Formula, Case, Functional, Remark, Result
bare iridium(111), "reaction MoOCl4 → MoOCl3* + Cl*, surface cell area 1.02 nm²", r2SCAN+rVV10, "this method missed its lab check on barriers; a lower, reacted state exists; other bonds change too; the adsorbed molecule has a nearly broken bond", ΔE‡ (from the adsorbed state) 0.17 eV
gas-phase ligand exchange between SiF4 and AlH(CH3)2 to form SiHF3 and Al(CH3)2F, -, r2SCAN-D4//ωB97X-D3(BJ), not checked against measurements, enthalpy of reaction at 298 K -51.5 kJ/mol
diamond (C), "point defect F_C, spin state with total moment 0 μB for defect charge +1 and 1 μB for defect charge 0", HISS, such values missed their lab check, PL band width W(0 K) for electron capture by the +1 state 0.79 eV; emission FWHM at 0 K for hole capture in charge state 0 0.21 eV
O vacancy with added 2 H near the interface of Al2O3 on Si(001), "0.2 Å into the amorphous Al2O3 from interface 1, the upper (001) face of Si against Al2O3", r2SCAN, one site in one model; shallow levels aren't counted, charge state of lowest formation energy over the whole Si band gap 0.00 e
amorphous In-Ga-Zn oxide (In:Ga:Zn = 1:3:2), "O atom (bonded to 1 In and 3 Ga; to 3 Ga without the defect; 2.65 Å from the defect) at an O vacancy (charge 0; the missing O was bonded to 2 In and 1 Ga; nearest metals In at 1.6 Å, Ga at 1.9 Å, In at 2.0 Å, Ga at 3.2 Å and Ga at 3.2 Å)", r2SCAN, such values missed their lab check; a learned potential made the glass, ¹⁷O quadrupole coupling C_Q (eQV_zz/h) 3.92 MHz; quadrupolar asymmetry parameter ηQ 0.50
product complex for the gas-phase ligand-exchange reaction Rh(CH2CHCH2)3 + SiCl4 → Rh(CH2CHCH2)2Cl + SiCl3CH2CHCH2, multiplicity = 1, PW6B95-D3(BJ)//ωB97X-D3(BJ), not checked against measurements, relative enthalpy at 298 K (vs. separated reactants) -32.1 kJ/mol
unsupported (110) nanosheet comprising 4 cationic layers of orthorhombic Pbcn-HfO2, "hkl relative to a 4.9 Å × 5.7 Å × 5.2 Å cell, unpassivated", r2SCAN+rVV10, not checked against measurements, "cation layer 1–2 spacing (surface layer = 1, avg. of both sides) 3.697 Å; cation layer 2–3 spacing (surface layer = 1, avg. of both sides) 3.695 Å"
L12 NbZn3, -, RPBE, not checked against measurements, "total Fermi surface area, summed over both spins 19.9 Å⁻²; ⟨vF⟩ 5.95 ×10⁵ m/s; N(EF) 0.364 states/(eV atom)"
a-In–Ga–Zn–O with cation ratio In:Ga:Zn = 4:1:1, "Zn atom (bonded to 4 O at 1.93 to 2.11 Å), no defects, quench #4", r2SCAN, such values missed their lab check; a learned potential made the glass, ⁶⁷Zn quadrupole coupling constant (C_Q) -20.3 MHz; quadrupolar asymmetry parameter ηQ 0.74
W monovacancy in a-W4N, avg. over sites, PBEsol on r2SCAN geometries, not checked against measurements; a learned potential made the glass; sites were chosen for an easy hop of the host's atom, jump barrier of a neighbouring W atom into the vacant site 0.67 eV
(110) face of bare tungsten, "ordered monolayer of the thiol C12H23F3S (R-SH → RS* + ½ H2, R = 12,12,12-trifluorododecyl), grafting density 4.72 molecules/nm², 1 per simulation cell", r2SCAN+rVV10 on rev-vdW-DF2 geometries, not checked against measurements, energy change per molecule on reaction of the gas with the uncoated surface (negative if energy is released) -3.61 eV; work function of the unfunctionalized surface 5.02 eV
acid hydrolysis of the Ga–O bond in the Ga2O3 cluster model Ga(OH)F(H2O)-OGa(OH)2(H2O) by aqueous H3O⁺, "3 additional explicit water molecules, 1 M etchant, hydrolysis", ωB97M-V/SMD//B3LYP-D4, "this method missed its lab check; the metal has fewer neighbors than in many solids, so may react far more easily than its film; the metal may hold too few waters; ωB97M-V's barriers on metals are below measured ones; forms with a further bridge, which can be much lower, were left out", "gas-phase ΔEel part of the activation Gibbs energy at 25 °C 99.2 kJ/mol; solvation part of ΔG_act (continuum model, T = 25 °C) -55.3 kJ/mol; zero-point vibrational energy (ZPVE) contribution to the Gibbs energy of activation at 25 °C -5.8 kJ/mol; thermal enthalpy correction to ΔG‡ (excluding ZPE) at 25 °C 0.3 kJ/mol; -TΔS term in the Gibbs free energy barrier at 25 °C -2.1 kJ/mol"